{"compound": "CoBiS", "space_group": "Pmn21", "method": "DFT (PBEsol)", "energy of formation [eV per atom]": -0.29}
{"compound": "Na4GaBr5", "space_group": "I4/m", "method": "DFT (r2SCAN)", "energy of formation [eV per atom]": -1.63}
{"compound": "Ni6AgSb", "space_group": "#187", "method": "DFT (LDA)", "remark": "doubtful", "energy of formation [eV per atom]": -0.01}
{"compound": "ZrW2B2", "space_group": "I4/mmm", "method": "hybrid DFT (HSE06)", "remark": "doubtful: it includes the strain energy of another functional's geometry", "energy of formation [eV per atom]": -0.36}
{"compound": "BaZn2Si", "space_group": "R-3m", "method": "DFT (PBEsol)", "energy of formation [eV per atom]": -0.17}
{"compound": "Zr3Co6Al2In", "space_group": "#71", "method": "hybrid DFT (HSE06)", "remark": "doubtful", "energy of formation [eV per atom]": -0.54}
{"compound": "HfNiSi", "space_group": "P4/nmm", "method": "RPA@r²SCAN", "energy of formation [eV per atom]": -0.75}
{"compound": "AgSbSn2", "space_group": "#123", "method": "SCAN+rVV10", "energy of formation [eV per atom]": 0.19}
{"compound": "HfSn2", "space_group": "#63", "method": "TM", "energy of formation [eV per atom]": -0.41}
{"compound": "Pb2BiNbO6", "space_group": "#123", "method": "r²SCAN+rVV10", "energy of formation [eV per atom]": -1.63}
{"compound": "SrMgIn2Zn2", "space_group": "#164", "method": "DFT (r2SCAN)", "energy of formation [eV per atom]": -0.29}
{"compound": "In2CN2O2", "space_group": "P63/mmc", "method": "DFT (PBEsol)", "energy of formation [eV per atom]": -0.70}